DFT results

According to GFN1-xTB (tight binding), β-Si$_{3}$N$_{4}$ in P6$_{3}$/m, hexagonal (biaxially strained by -0.5% in the (0001) plane) has an electron effective mass m* of 1.27 m_0. Measurements on Si3N4 (amorphous) find an electron mass of 0.5 m_e (film, approximate value).

At the r²SCAN+D3(BJ) level, trigonal Cd$_{2}$ZnCl$_{6}$ in P$\bar{3}$m1, trigonal (under uniaxial strain of +1.5% in the [11$\bar{2}$0] direction) shows an electron effective mass m* of 0.38 m_0.

At the PBE level, Mg4GeSiO8 in P3m1 shows an electron effective mass m* of 0.41 m_0.

At the LDA level, tetragonal ZnSnO$_{2}$ in P4mm, tetragonal (under 2 GPa) shows an electron effective mass m* of 0.42 m_0.

According to PW91, monoclinic GaAl$_{2}$AsSb$_{2}$ in Pm, monoclinic (sheared by +2.25% between the [010] and [100] axes) has an electron effective mass m* of 0.04 m_0.

At the WC level, tetragonal SrMg$_{2}$N$_{2}$ in P4mm, tetragonal shows an electron effective mass m* of 0.22 m_0.

At the PBE level, orthorhombic K$_{2}$TaNbO$_{6}$ in Pmm2, orthorhombic (sheared by +2.4% between the [001] and [100] axes) (remark: doubtful: the cells may differ in a second way, such as a distortion that only some of them made, so their differences needn't come from the stated change) shows an electron effective mass m* of 0.47 m_0.

At the PBE+U level, cubic MgZnSc$_{4}$O$_{8}$ in F$\bar{4}$3m, cubic shows an electron effective mass m* of 0.56 m_0.

According to PBEsol, cubic TiSiO$_{4}$ in F$\bar{4}$3m, cubic (remark: doubtful) has an electron effective mass m* of 3.89 m_0.

At the PBEsol level, orthorhombic AlHf$_{2}$NbO$_{8}$ in Cmm2, orthorhombic (remark: doubtful) shows an electron effective mass m* of 1.07 m_0.

At the rev-vdW-DF2 level, rhombohedral CuAlTi$_{2}$O$_{6}$ in R3, rhombohedral (biaxially strained by -0.75% in the (0001) plane) (remark: doubtful) shows an electron effective mass m* of 2.96 m_0.

According to PBEsol, orthorhombic Na$_{2}$GeO$_{3}$ in Cmc2$_{1}$, orthorhombic (biaxially strained by +1.5% in the (001) plane) has an electron effective mass m* of 0.42 m_0.

At the PBEsol+D3 level, monoclinic In$_{2}$Al$_{3}$As$_{4}$Sb in Cm, monoclinic (same cell size and shape as Ga$_{2}$Al$_{3}$As$_{4}$Sb) (remark: doubtful) shows an electron effective mass m* of 0.09 m_0.

According to PBEsol, ferroelectric NaNO$_{2}$ (under uniaxial strain of +1.6% in the [010] direction) has an electron effective mass m* of 2.91 m_0.

At the PBEsol level, BaCaTi2O6 in Imm2 (-1% biaxial strain in the (100) plane) shows an electron effective mass m* of 0.81 m_0.

According to r²SCAN, AuCa2N in Fm-3m (under an applied pressure of 7.5 GPa) has an electron effective mass m* of 0.15 m_0.